{"formula": "TiP", "sg": "Fm-3m", "xc": "r2SCAN", "bulk modulus [GPa]": 143}